Calculated properties

1. interstitial C at the coincidence interface of Si-terminated CoSi2(111) with two sheets of graphene, most stable site, one solute atom per 1.10 nm², matched at 3:7 surface cells, rotated by 10.9°, graphene strained by 0.1% and 0.1%: r2SCAN+rVV10 (remark: an idealized interface, with no sites tried inside the graphene) shortest C-Si distance from the solute 2.03 angstrom, q_Bader of the C solute -2.52 e